DFT results

| Compound | Space group | Theory | Second-order elastic constant C44 [GPa] | Poisson's ratio (Hill) | Longitudinal sound speed in the polycrystalline material [km s⁻¹] | Transverse sound velocity vt of the polycrystalline aggregate [km s⁻¹] | Debye temperature from elastic constants [K] |
|---|---|---|---|---|---|---|---|
| KSbTe2 | R3m | PET-OMat-S (machine-learned potential) | 12.96 | 0.290 | 2.969 | 1.613 | 161.1 |